Computed values

crystal & space group & method & bulk modulus K [GPa] \\
\hline
monoclinic LiSn(NH$_2$)$_3$ & P2$_1$/c & r2SCAN+rVV10 & 13 \\
Bi2GeTe4 & R-3m & r2SCAN+rVV10 & 32 \\
cubic Ca$_4$IrGa$_{12}$ & Im-3m & DFT (r2SCAN) & 67 \\
orthorhombic Sc$_6$Ag$_5$Sn & Immm & DFT (r2SCAN) & 86 \\
SrPtIrO6 & P312 & DFT (r2SCAN) & 104 \\
rhombohedral Sc$_3$O$_3$(PO$_4$) & R3m & DFT (r2SCAN) & 127 \\
trigonal BaBAsO$_5$ & P3$_1$21 & DFT (r2SCAN) & 84 \\
Mo4GaAlC2 & P-6m2 & DFT (r2SCAN) & 203 \\
monoclinic Pb$_2$(SeO$_4$)F$_2$ & C2/c & DFT (r2SCAN) & 64 \\
HfZrSi & Fmmm & DFT (r2SCAN) & 140 \\
orthorhombic BaIrGe$_2$ & Cmcm & DFT (r2SCAN) & 77 \\
tetragonal LaPdCuAl$_2$ & P4/nmm & DFT (r2SCAN) & 92 \\